Compound, Space group, Case, Theory, Remark, Result
tetragonal indium antimonate(100) slab, I41md, -, r²SCAN+rVV10, -, semilocal ionization energy 7.90 eV; electron affinity (semilocal DFT) 6.72 eV
1.06 µm thick GaAs layer with a doping concentration of 3 × 10¹⁶ cm⁻³, -, -, DFT-PBEsol, -, energy relative to the constituent binaries 0.0 meV/atom
Lu3InC, Pm-3m, (100) surface, DFT-r2SCAN, -, r²SCAN adsorption energy E_ads of molecularly adsorbed H2 -0.16 eV
CsRb3Zn2O4, Cm, -, DFT-r2SCAN, -, ΔE_f -1.41 eV/atom
hexagonal SrCuSb(10-12) slab, P63/mmc, -, DFT-r2SCAN, -, surface energy γ 0.75 J/m2
cubic Au2Pb(111) slab, Fd-3m, another termination, DFT-r2SCAN, -, surface energy γ 0.73 J/m2
orthorhombic SrSnO3, Pnma, (100) surface, DFT-r2SCAN, -, surface energy γ 1.41 J/m2
InP with 1×10¹³ cm⁻³ Cd at +0.5% strain, -, -, effective-mass theory with HSE06 parameters and dopant level, the next with an even envelope, separation from the next energy level 24.3 meV